Calculated properties

When NiAs-type NbS is calculated with HISS, the frequency of the lowest Γ-point optical mode (negative values denote imaginary frequencies) is 160.5 1/cm.
We ran r2SCAN on AlB2 in #191 (+0.5% uniaxial strain parallel to [0001]) and found that its frequency of the lowest Γ-point optical mode (negative values denote imaginary frequencies) is 296.6 1/cm.
When Ba3MgO in #221 is calculated with HSE06, the near-Fermi-level density of states (DOS, window half-width ≈ 0.2 eV) is 0.778 states/eV per atom.
When AuLi2Si in #216 (using the Li2AuGe cell parameters) is calculated with PBEsol, the λ is 0.513 and the average distance an electron travels between collisions at 300 K is 8.485 nm.
We ran PET-OMAD-S (machine-learned potential) on CaGeMg in #62 and found that its bulk modulus B_0 is 47 GPa.
We ran r2SCAN on L12 GeNi3 and found that its lattice parameter along the a axis is 3.533 Å, its crystal density is 9.368 g cm⁻³, its mean NN distance is 2.498 Å, its shortest Ge–X distance (X in the first shell) is 2.498 Å and its longest Ge bond length in the first coordination shell is 2.498 Å. As measured, it has a = 3.56 Å (L1_2).
We ran LDA on Zn2ScAl3O8 in R-3m and found that its calculated minimum direct band gap is 3.738 eV.
We ran r2SCAN on GeMoSi3W in #38 and found that its ΔH_f is -0.27 eV per atom.
When rock salt InSe is calculated with r2SCAN, the near-Fermi-level density of states (DOS, window half-width ≈ 0.4 eV) is 0.448 states/eV per atom.
When Ba6Ca2SrZn3 in #35 ((001) biaxial strain, ε = +3%) is calculated with mBEEF, the near-Fermi-level density of states (DOS, window half-width ≈ 0.4 eV) is 1.172 states/eV per atom.
When Cd2HgSn3Te6 in #156 is calculated with r²SCAN+SOC, the calculated bandgap is 0.24 eV.
When BCaPt3 in #99 is calculated with HSE06, the near-Fermi-level density of states (DOS, window half-width ≈ 0.2 eV) is 0.269 states/eV per atom.